Calculations on NbAu3S3Te in No. 160 with PBEsol yield a c33 of 51.34 GPa, a c44 of 25.77 GPa, a max. Γ phonon freq. (computed cell) of 374.9 1/cm, a Poisson's ratio (Hill) of 0.274, a longitudinal wave speed c_L in a polycrystal of 3.044 km s⁻¹ and a shear sound speed (polycrystalline) of 1.700 km s⁻¹.
Calculations on ScLi2O2F in No. 164 with PBEsol yield a c33 of 145.9 GPa, a c44 of 42.05 GPa, a Poisson's ratio (Hill) of 0.244, a longitudinal wave speed c_L in a polycrystal of 7.492 km s⁻¹, a shear sound speed (polycrystalline) of 4.361 km s⁻¹ and a Debye temperature from elastic constants of 678.6 K.
Calculations on Rh2Ga2Ge (rhodium gallium germanide) in No. 164 with PBEsol yield a c33 of 234.1 GPa, a c44 of 48.70 GPa, a Drude plasma energy ħω_p averaged over directions of 5.629 eV, an ab-plane unscreened plasma frequency of 6.009 eV, an unscreened plasma frequency along c of 4.779 eV and a bulk resistivity × MFP, directional mean of 9.747 10⁻¹⁶ Ω m².
With PBEsol, we obtain for Ca2RuZn3 intermetallic in No. 166 a c33 of 143.6 GPa, a c44 of 39.68 GPa, a Drude plasma energy ħω_p averaged over directions of 3.197 eV, an ab-plane unscreened plasma frequency of 3.027 eV, an unscreened plasma frequency along c of 3.513 eV and a bulk resistivity × MFP, directional mean of 20.05 10⁻¹⁶ Ω m².
With HSE06, we obtain for ordered Sr1.5Ca0.5Cu in No. 123 a c33 of 37.77 GPa, a c44 of 8.51 GPa, a Poisson's ratio (Hill) of 0.272, a longitudinal wave speed c_L in a polycrystal of 3.144 km s⁻¹, a shear sound speed (polycrystalline) of 1.760 km s⁻¹ and a Debye temperature from elastic constants of 178.0 K.
Calculations on BaAg2S2 (barium silver sulfide) in No. 164 with PBEsol yield a c33 of 104.5 GPa, a c44 of 11.67 GPa, a Poisson's ratio (Hill) of 0.354, a longitudinal wave speed c_L in a polycrystal of 3.829 km s⁻¹, a shear sound speed (polycrystalline) of 1.821 km s⁻¹ and a Debye temperature from elastic constants of 215.1 K.
With PBEsol, we obtain for Y3ScAu4 intermetallic in No. 123 a c33 of 149.9 GPa, a c44 of 39.63 GPa, a Poisson's ratio (Hill) of 0.333, a longitudinal wave speed c_L in a polycrystal of 3.779 km s⁻¹, a shear sound speed (polycrystalline) of 1.893 km s⁻¹ and a Debye temperature from elastic constants of 227.4 K.
Calculations on HfPdGa in P-6m2 with PBEsol yield a c33 of 155.9 GPa, a c44 of 57.11 GPa, a max. Γ phonon freq. (computed cell) of 238.3 1/cm, a Poisson's ratio (Hill) of 0.323, a longitudinal wave speed c_L in a polycrystal of 4.383 km s⁻¹ and a shear sound speed (polycrystalline) of 2.241 km s⁻¹.